Simulation summary

LAK on r2SCAN geometries gives an O atom (bonded to 1 In, 2 Ga and 1 Zn at 1.89 to 2.32 Å) in amorphous mixed oxide of indium, gallium and zinc in the atomic proportions 2:1:3 (defect-free, quenched sample 3) (remark: such values missed their lab check; a learned potential made the glass) a quadrupole coupling C_Q of ¹⁷O of -1.73 MHz.